Computed values

Compound & Symmetry & Case & Method & Result \\
\hline
Al₄Li₃NaO₈ & C2, No. 5 & - & DFT (PBEsol) & orientationally averaged effective hole mass (harmonic average) 2.661 m₀; isotropic shear modulus μ (Hill approximation) 45.28 GPa; E_VRH 116.5 GPa; highest Gamma-point phonon wavenumber of the calculated cell 853.9 cm^-1; enthalpy of mixing ΔH_mix from the P41212 end members LiAlO₂ and NaAlO₂ 21.36 meV/atom; Poisson's ratio νH in the Hill approximation 0.286 \\
w-boron nitride(11-20) surface & P6₃mc, No. 186 & 12.8 Å film & DFT (PBE) & γ_surf 2.18 J m⁻² \\
Sn₃SiGe₂O₁₂ & P2, No. 3 & - & DFT (PBE) & mean atomic volume 16.3 Å3/atom \\
ordered Si₀.₅Ge₀.₅ & Pmma, No. 51 & neutral antisite silicon on the germanium sublattice, 32-atom cell, Ge-rich & PET-OMat-S (machine-learned potential) & E_f -0.05 eV \\
PdPtGe₂(010) surface & Pmn2₁, No. 31 & 17.4 Å film & PET-OMat-S (machine-learned potential) & γ_surf 1.16 J m⁻² \\
Al2AsP & P3m1 & (11-20) surface, 11.9 Å film & DFT (PBEsol) & computed energy band gap 1.53 eV \\
SnSb₂Se₂Te₂ & Cm, No. 8 & - & optB88-vdW & mean atomic volume 31.7 Å3/atom \\
FeCo & - & (110)-oriented film, about 12 Å thick & DFT-LDA & magnetization M 2.14 μB/atom \\